## Li2TaNbO6 in R3, R3 order with 60% unlike pairs
MACE-MPA-0 (machine-learned potential) results
energy relative to the R3 order with 70% unlike pairs: 90.70 meV/atom